Simulation summary

V3AlC2 (P63/mmc) by r2SCAN → K$_{0}$ 211 GPa
trigonal Mg$_{3}$P$_{2}$ (P-3m1) by r2SCAN → K$_{0}$ 66 GPa